First-principles data

C2/c Cu6Sn5(001) grown on P4/mmm CoPt(100) by r2SCAN+rVV10 → separation work 3.50 J/m2, shortest distance across the interface 2.51 angstrom, contact potential -0.230 eV
Fm-3m PbSe(100) on P42/mnm MgSb2O6(100) by r2SCAN+rVV10 → separation work 0.675 J/m2, shortest distance across the interface 2.21 angstrom, dipole potential step across the interface -2.22 eV
orthorhombic intermetallic CaZn2 in Imma, No. 74, partner: Al(111), face: (1 0 0) by a learned potential, on a structure that it relaxed and DFT didn't → MLIP work of adhesion W_ad with Al(111) (MLIP-relaxed structure, no DFT relaxation) 1.88 J/m2, wetting ratio W_ad/2γ with Al(111) (ML potential at its own optimized geometry, not DFT-optimized) 0.88, interface energy with Al(111) from a machine-learned potential (structure relaxed with that potential, not DFT) 0.23 J/m2
Pm-3m ScPd3(100) on Fm-3m ThO2(111), fit 3 by r2SCAN+rVV10 → shortest distance across the interface 2.25 angstrom, dipole potential step across the interface 0.911 eV
P4/mmm TiAl(110) grown on Pa-3 CoS2(100) by r2SCAN+rVV10 → separation work 2.84 J/m2, shortest distance across the interface 2.30 angstrom, contact potential -0.549 eV
Al(111)/LiCl(001) interface by r2SCAN+rVV10 (remark: this method failed a lab check: a work of adhesion's change between two substrates) → ideal work of separation (W_sep) 0.260 J/m2, W_ad (capped at 2γ_metal) 0.261 J/m2, wetting angle θ 138 °
Pm-3m SrTl(110) grown on P-3m1 CaZn2P2(10-11) by r2SCAN+rVV10 → shortest distance across the interface 2.70 angstrom, dipole potential step across the interface -0.122 eV
Fm-3m CaF2(111) grown on F-43m GaP(111)B, coincidence cell 2 by r2SCAN+rVV10 → separation work 0.530 J/m2, shortest distance across the interface 1.91 angstrom, dipole potential step across the interface -0.674 eV